Calculated properties

- wurtzite GaN [P63mc], Al on Ga's site next to a vacancy of Ga, charge -3, C1 symmetry, local vibrational mode: the 2nd highest of 5 found about its light atoms, mostly of atoms other than the defect's Al: DFT-r2SCAN (remark: may lie within the host's longitudinal optical band) modal KE fraction (N neighbour, 1.79 Å from defect Al) 0.50, squared amplitude of the normalized mass-weighted eigenvector on a nearby N atom (larger value of 2 such atoms) 0.19, fractional contribution of a nearby nitrogen atom to the kinetic energy of the mode (lesser of 2 such contributions) 0.10, squared amplitude of the normalized mass-weighted eigenvector on a Ga atom close to the defect 0.02
- the reaction Hf(NH2)CpCl3* → Hf(HCl)Cp(NH)Cl2* on Hf/N-terminated HfN(100): optB88-vdW//rev-vdW-DF2 (remark: this method puts whole depositions too far uphill; an adsorbate's ring lies on the surface, and has nearly left its metal) reaction energy with each species adsorbed separately 1.72 eV
- the reaction Ir(EtCp)(chd)* → Ir(cyclo[C(CH2CH2)CHCHCHCH])(chd)* + H* on Ir(100), chd: 1,3-cyclohexadiene: rev-vdW-DF2 (remark: this method puts whole depositions too far uphill; an adsorbed state has a lower form, perhaps behind a barrier; an adsorbate's ring lies on the surface, and has nearly left its metal) reaction energy with each species adsorbed separately -4.17 eV
- gaseous GeHMe, name: hydrido(methyl)germanium: binary-encounter-Bethe (BEB) theory on G0W0 levels//ωB97X-D3(BJ) (remark: not checked against measurements) 70 eV total electron ionisation (EI) cross-section 7.84 Å², 100 eV total electron ionisation (EI) cross-section 7.26 Å², 200 eV total electron ionisation (EI) cross-section 5.36 Å², 500 eV total electron ionisation (EI) cross-section 2.98 Å², 1000 eV total electron ionisation (EI) cross-section 1.77 Å²
- amorphous multicomponent oxide with In, Ga and Zn cations in a mole ratio of 1:3:2, O atom (bonded to 2 Ga and 1 Zn; 2.89 Å from the defect) at an O vacancy with one H 3.8 Å away (charge -1; as H on metal; the missing O was bonded to 3 Ga; the metals nearest to the vacant site are Ga at 1.4 Å, In at 2.1 Å, Zn at 2.4 Å, Ga at 3.3 Å and Ga at 3.4 Å): LAK on r2SCAN geometries (remark: such values missed their lab check; a learned potential made the glass; metals trap two of the electrons, and in HSE06 such forms are almost never as stable as charge +1) ¹⁷O quadrupole coupling constant (C_Q) 4.71 MHz
- hydroxylated α-Al$_2$O$_3$(0001) with 15.3 bridging OH/nm², reaction O-H* + (O)2AlMe* → (O)3Al* + CH4 (later ligand exchange; following O-H* + AlMe3 → O-AlMe2* + CH4 and then O-H* + O-AlMe2* → (O)2AlMe* + CH4; the grafted Al is bonded to two O and one OH of the surface), surface cell area 1.37 nm²: transition-state theory on rev-vdW-DF2//r2SCAN+rVV10 (remark: r2SCAN+rVV10 missed its lab check on barriers) log10 k (k in s⁻¹) at 100 °C 0.6, log10 k (k in s⁻¹) at 200 °C 3.3, log10 k (k in s⁻¹) at 300 °C 5.0, log10 k (k in s⁻¹) at 400 °C 6.2
- carbon [Fd-3m], interstitial helium atom at a 30° Shockley partial dislocation, Burgers vector 1/6⟨112⟩, line along ⟨110⟩, glide plane (111), core structure: glide set, with its core atoms paired along the line, one defect per 10.1 Å of line: DFT-r2SCAN d$_{NN}$(He), bulk, q = 0 1.60 Å, Löwdin atomic charge on He in the bulk (q = 0) 0.12 e, ΔV$_{rel}$ (bulk, q = 0) 4.3 Å³
- adsorbate-free monoclinic ZrO$_2$(001), etch step *ZrBr + HBr(g) → *ZrBr-Br + H (on 1 O), where Br is shared with Zr (HBr splitting its H-Br bond; once the site has reacted with 1 HBr), 1.07 nm² supercell: HSE06-D3(BJ)//r2SCAN+rVV10 (remark: the saddle may be that of another motion; the surface is metastable, as it has a lower form) calculated thin-slab bandgap (transition state, surface states included) 4.70 eV